Computed values

With LDA (VWN), we obtain for rutile HfO2 (remark: doubtful: it includes the strain energy of another functional's geometry) an energy per atom referenced to the Pca21 structure of 63.46 meV atom⁻¹.
Calculations on monoclinic ZrO2 with rigid-ion Morse (force field) yield an energy per atom referenced to the Pca21 structure of 5.28 meV atom⁻¹.